Calculated properties

The (110) facet of Sr$_4$Ir$_6$O$_{19}$ in I23, cubic (top layer SrO (out of SrO$_2$), then IrO$_2$) was studied in r2SCAN, where its work function φ equals 5.39 eV.
Within r2SCAN, a single tin impurity atom in CoRu in Pmma, orthorhombic (remark: it replaces Ru) is found to have a dissolution enthalpy under solute-saturated conditions of 0.60 eV and a volume change of 6.1 Å³ per solute atom.
A random alloy of IrSbS0.75Te0.25 in P213 was studied in HSE06, where its calculated E$_{gap}$ with SO coupling equals 1.83 eV, its calculated minimum vertical gap between the valence and conduction bands equals 2.15 eV, its calculated band-gap bowing equals 0.78 eV and its bowing parameter b (with SOC) equals 0.60 eV.
The (0001) facet of NiO$_2$ in P6$_3$mc, hexagonal (top layer O, then Ni, from the bulk band edges) was studied in r²SCAN+U+rVV10, where its conduction band minimum below the vacuum level equals 7.26 eV.
Within r2SCAN, K migration by the interstitial mechanism in SiO2 in P3221 (α-quartz, charge +1) is found to have a migration barrier height along [0 0 1] of 0.20 eV and an upper limit on E$_{mig}$ for 3D diffusion of 1.28 eV.
The Y–vacancy complex (Y$_{\mathrm{Ca}}$–Va$_{\mathrm{Ca}}$) in CaF$_2$ in Fm$\bar{3}$m, cubic was studied in HSE06, where its net spin magnetic moment m$_s$ at defect charge 0 equals 1 μ_B and its net spin magnetic moment m$_s$ at defect charge -1 equals 0 μ_B.
The (10$\bar{1}$1) facet of Cs$_3$(B$_{12}$H$_{12}$)Cl in R$\bar{3}$m, rhombohedral (top layer a half layer of Cs$_2$Cl, then H, from the bulk band edges) was studied in r2SCAN, where its valence band maximum below the vacuum level equals 5.67 eV.
The (001) facet of InTiVF$_6$ in C2/c, monoclinic (top layer a half layer of In, then 3 F, from the bulk band edges) was studied in HSE06, where its valence band maximum below the vacuum level equals 4.83 eV.
Within r2SCAN, the (011) facet of MgZr$_3$PdPt$_2$In$_2$ in Amm2, orthorhombic (top layer ZrPdIn, then Mg) is found to have a work function φ of 4.21 eV.
The (010) facet of CrP$_3$O$_9$ in P2$_1$/c, monoclinic (top layer O, then PO, from the bulk band edges) was studied in r²SCAN+U, where its conduction band minimum below the vacuum level equals 4.77 eV.
Within HSE06, N on O's site in AgIr(SO4)2 in C2/m (site 8j at 0.02 0.26 0.29) is found to have an acceptor ionization energy (0/1-) of 1.69 eV and a (0/1-) CTL below the CBM of 1.93 eV.
Within r²SCAN with HSE06 band edges, a vacant Ge site in ZrGeO$_4$ in I4$_1$/a, tetragonal (optimal growth conditions for forming the defect) is found to have a ΔE$_f$(q = -4) with the Fermi energy at the VBM of 15.65 eV.
The (001) facet of Ca$_3$Au in Pnma, orthorhombic (top layer 2 Ca, then Ca) was studied in r2SCAN, where its work function φ equals 2.68 eV.
The (10-10) surface of YAl3C3 in P63/mmc (ending in Al2C (out of Al3C3) over AlC2 (out of Al3C3) and 2 Y) was studied in r2SCAN, where its mean of the two principal surface stresses (tension positive) equals 2.1 N/m.
Within r²SCAN+rVV10 with HSE06 band edges, an Al atom occupying a Si lattice site in orthorhombic SiSe$_2$ (optimal growth conditions for forming the defect) (remark: further charges may be stable) is found to have a ΔE$_f$(q = +1) with the Fermi energy at the VBM of 1.37 eV and a ΔE$_f$(q = -1) with the Fermi energy at the VBM of 1.52 eV.
The (11$\bar{2}$0) facet of Cs$_3$As$_5$O$_9$ in P31m, trigonal (top layer 2 Cs, then 2 O and, on the other side, top layer As, then O) was studied in r2SCAN, where its average surface formation energy equals 0.42 J m⁻², its occupied surface-state level above the bulk VBM equals 0.30 eV, its energy separation of unfilled surface states below the conduction-band bottom equals 1.71 eV and its average of the principal surface stresses (mean of both faces, tension positive) equals -0.1 N/m.
An Er atom occupying a Cd lattice site in Cu$_2$CdGeTe$_2$Se$_2$ in C2, monoclinic was studied in HSE06 (remark: 4f levels left out), where its (1+/0) CTL above the VBM equals 0.79 eV and its donor ionization energy (1+/0) equals 0.00 eV.
An interstitial H atom in α-SnSe in Pnma, orthorhombic was studied in HSE06 (remark: further charges may be stable), where its (1+/1-) CTL above the VBM equals 1.00 eV and its (1+/1-) CTL below the CBM equals 0.04 eV.
A self-trapped hole polaron in cubic perovskite CsCaF$_3$ in Pm$\bar{3}$m, cubic was studied in r2SCAN, where its polaron self-trapping energy equals 1.48 eV, its level position above the VBM equals 4.35 eV, its lattice distortion energy equals 2.87 eV and its migration barrier equals 0.15 eV.
Within r2SCAN, the (012) facet of monoclinic LaTaO$_4$ (top layer O, then 2 O) is found to have a calculated surface gap of 3.69 eV.
A Cl atom occupying a S lattice site in NaLuS$_2$ in R$\bar{3}$m, rhombohedral was studied in r²SCAN with HSE06 band edges (remark: further charges may be stable), where its (1+/0) CTL above the VBM equals 3.23 eV and its donor ionization energy (1+/0) equals 0.05 eV.
Ni interstitial migration in wurtzite AlN (doubly positive, unpaired electrons: 2) was studied in HSE06 (remark: this method missed its lab check), where its E$_{mig}$ (within the (0 0 1) plane) equals 1.90 eV.
Within r²SCAN with HSE06 band edges, a S-on-N antisite in sodalite-type Mg$_4$P$_6$N$_{12}$S (optimal growth conditions for forming the defect) is found to have an E$_{form}$ (E$_F$ at midgap) of 2.54 eV.
Within r2SCAN, a neutral Co vacancy in Co5Ir3 in C2/c (site 8f at 0.25 0.04 0.74, Co-rich) is found to have a ΔE$_f$ without atomic relaxation of 1.86 eV and a change in total magnetic moment of -1.5 μ_B.